DFT results

Formula; Space group; System; Method; Remark; Result
intermetallic Mg2Pd2Ga3; C2/m, #12; (001) slab, 6.2 Å thick film; HSE06; doubtful: it includes the strain energy of another functional's geometry; surface energy γ 1.41 J m⁻²
Cd4SSe3; P3m1; Ag substituting for Cd (site 3 of 8), 1 in 24; MACE-MPA-0 (machine-learned potential); -; ΔE_sub 1.15 eV
vanadium tin platinum selenide (VSn2Pt2Se10); P-3m1, #164; neutral vanadium self-interstitial, 45-atom supercell; rVV10; -; "DOS within ~0.4 eV of EF 0.414 states/eV per atom; spin polarisation near the Fermi level 47.37 %; total spin magnetic moment of the cell 6.897 Bohr magnetons; largest atomic spin magnetic moment 1.876 Bohr magnetons"
intermetallic Mg2Pd3Zn; P4/mmm, #123; (110) slab, 4.2 Å thick film; HSE06; -; DOS within ~0.2 eV of EF 0.265 states/eV per atom